Computed values

- VNbC2 (10-10) (space group R-3m, No. 166), d_slab = 4.4 Å: PBEsol density of states within about 0.2 eV of the Fermi level 0.536 states/eV per atom
- Cd5HgS6 (010) (space group Cm, No. 8), d_slab = 6.3 Å: Stillinger-Weber (force field) surface energy 0.92 J/m²
- Hg4TeS3 (space group P-43m), neutral S vacancy, 32-atom cell: PBE0 computed widest gap near the Fermi level 1.748 eV, computed gap between filled and empty levels 1.748 eV
- D019 Fe3Ge (space group P63/mmc), (0001) surface, 8.3 Å film: PBE density of states within about 0.2 eV of the Fermi level 0.734 states/eV per atom, spin polarisation near the Fermi level -18.77 %, largest spin moment on one atom 2.231 μB
- Ir5CoAl6 (space group Cmmm), (010) surface, 19.1 Å film: PBE work function 4.97 eV
- wurtzite CdS (space group P63mc): HSE06@PBE computed smallest direct gap 1.982 eV [measured: band gap = 2.4 eV (295 K)]
- ordered In0.25Al0.75N (space group P3m1, No. 156), neutral point defect V_N (site 3 of 4), simulation box of 32 atoms: HSE06+D4 computed widest gap near the Fermi level 2.146 eV, computed gap between filled and empty levels 0.000 eV, net spin moment of the cell 1 μB, largest spin moment on one atom 0.023 μB
- WZrMo2Se8 (space group Pmm2): rev-vdW-DF2 density of states within about 0.4 eV of the Fermi level 0.351 states/eV per atom, energy of mixing from WMo3Se8 and WZr3Se8 in the Pmm2 structure 41.37 meV/atom